{"formula": "Ge2Te3", "sg": "R-3m", "case": "sheet, 2 layers", "xc": "r²SCAN+rVV10", "remark": "doubtful: two programs disagree under rev-vdW-DF2", "height between the outermost atoms [Å]": 16.88, "mean spacing of the layers [Å]": 10.03}
{"formula": "YHBrI", "sg": "R3m", "case": "two-dimensional structure, layer count 1", "xc": "HSE06+D3", "height between the outermost atoms [Å]": 4.002, "lattice constant a [Å]": 3.902}